Computed values

When HfAu5Al4 (space group P4/mmm) is calculated with r2SCAN+SOC, the calculated E_g is 0.0 eV.
We ran HSE06 on Zr2Al (space group I4/mcm) (uniaxial strain ∥ [100]: +3%) and found that its mean atomic volume is 21 A^3/atom.
When Ba2InO3Br (space group P4/nmm) (-2% biaxial strain in the (001) plane) is calculated with r2SCAN+D3(BJ), the static relative permittivity is 16.
When CsKPdCl4 (space group Pmmm) (-1.5% biaxial strain in the (001) plane) is calculated with r2SCAN, the lowest optical phonon frequency at Γ (imaginary shown as negative) is 56.77 cm-1, the mean electronic dielectric constant ε_∞ is 2.628 and the static refractive index n(0) averaged over directions is 1.621.
We ran HSE06 on SiSn (space group P63mc) (-1% biaxial strain parallel to (0001)) and found that its calculated minimum direct band gap is 1.124 eV, its E(ε) − E(0) is 2.667 meV/atom and its mean in-plane stress σ_∥ (positive = tensile) is -1.603 GPa.
We ran PET-OMAD-S (machine-learned potential) on Cu2CdGeS2Se2 (space group Fmm2) (-1.2% biaxial strain parallel to (001)) and found that its E(ε) − E(0) is 1.404 meV/atom and its mean in-plane stress σ_∥ (positive = tensile) is -0.910 GPa.
When CoPdP (space group P4/nmm) is calculated with r2SCAN, the cell parameter a is 3.584 Å, the c is 5.800 Å, the mass density is 8.752 g cm⁻³ and the mean distance to the closest neighbouring atom is 2.238 Å.
We ran r2SCAN on Ba2SrO3 (space group Cmcm) and found that its distance from O to its farthest first-shell neighbor is 2.807 Å.
When BaPd2P2 (space group P4/mmm) is calculated with LDA, the DOS within ~0.2 eV of E_F is 0.396 states/eV per atom.
We ran HSE06 on Ba4SrO5 (space group I4/m) (remark: doubtful: it includes the strain energy of another functional's geometry) and found that its heat of formation is -2.6 eV/atom.
When SrS4 (space group P2/m) is calculated with PBEsol, the heat of formation is -0.7 eV/atom.
We ran r2SCAN on Cu2Te2Se (space group R-3m) and found that its bulk modulus is 68 GPa.